DFT results

vitreous LaAlO3, one Ne atom, at one cell's bottleneck, in a ring of 1 Al, 3 La and 4 O atoms, centred 1.43 Å from the nearest atom of the undisturbed glass, closest contact Ne to O 2.36 Å, at the transition state
functional: r2SCAN+rVV10
remark: a learned potential made the glass; bonds of the glass change; the top is approximate, as no saddle converged
harmonic wavenumber of the guest with the glass held still (highest mode): 370 cm-1
harmonic wavenumber of the guest with the glass held still (2nd highest mode): 240 cm-1

ordered Mg0.5Zn0.5Se in No. 115, interstitial K, an ordered alloy
functional: DFT-HSE06
distance from the K atom to its nearest neighbour, Mg (charge +1): 2.80 Å
distance from the K atom to its nearest neighbour, Se (charge 0): 2.89 Å

ordered Hf0.5Zr0.5O2 in No. 65, In replacing Zr
functional: DD-RSH-CAM
remark: a charge may not be stable; the carriers may be the host's own; this method missed its lab check
transition level above valence band (+1/0): 1.18 eV

interstitial H in amorphous In-Ga-Sn-Zn oxide (In:Ga:Sn:Zn = 2:1:1:2), 145-atom sample no. 6
functional: HISS
remark: a learned potential made the glass; the activation energy is too high, to judge by measurements on In-Ga-Zn oxides
long-range migration barrier from the deepest site (charge +1): 1.66 eV

interstitial hydrogen near the interface of nitridated SiO2 on 4H-polytype SiC(11-20), 0.2 Å into the 4H-SiC from interface 1, bonded to 1 N at charge +1, bonded to 1 Si at charge -1
functional: DFT-HSE06
remark: one site in one model; a metastable level; this method missed its lab check; includes rebonding
vertical level above valence band of 4H-SiC (charge 0 to -1): 3.01 eV
relaxation energy after the vertical transition (charge 0 to -1): 1.81 eV
vertical level above valence band of 4H-SiC (charge -1 to 0): 0.12 eV
relaxation energy after the vertical transition (charge -1 to 0): 1.07 eV
mass-weighted displacement ΔQ between the charge states (0/-1): 2.2 amu^½ Å

polar orthorhombic (Pca21) ZrO2 with Ba on 3.12% of the cation sites and W on 3.12% of the cation sites, stress-free, one quasi-random Zr30BaWO64 cell, uniform polarization reversal with the polar and spacer layers swapping roles
functional: HSE06 on r2SCAN+rVV10 geometries
theoretical band gap (at the transition state): 4.2 eV

clean β-Si3N4(0001) surface, surface N atom (bonded to 2 Si, and to Ti of the adsorbate; 0.3 Å below the adsorbate-free surface's top heavy atom; N-Si 1.68 to 1.72 Å, N-adsorbate Ti 2.34 Å) beside reacted Ti(NMe2)4 (split into C6H18N3Ti (on N and Si) and C2H6N (on Si)), coverage 0.67 per nm²
functional: r2SCAN ΔSCF on r2SCAN+rVV10 geometries
remark: its lab check passed, but had no case like this; the surface is metastable, as it has a lower form; other products may be lower
core-level N 1s binding energy (from the vacuum level of the adsorbate-free surface, calibrated to one measured line): 401.72 eV
core-level N 1s binding-energy shift (relative to the substrate's own line): -0.92 eV
initial-state part of the N 1s shift (relative to the substrate's own line): -0.49 eV
final-state (screening) part of the N 1s shift (relative to the substrate's own line): -0.43 eV

bare tetragonal SrTiO3(001), SrO-ended, ordered monolayer of the sulfonic acid C4H10O3S (R-SO3H → RSO3* + H*, R = butyl, H* on a surface anion)
functional: rev-vdW-DF2
remark: this kind of calculation missed its lab check
packing density with the lowest energy per molecule (out of 2.2, 3.3 and 4.95): 2.20 molecules/nm²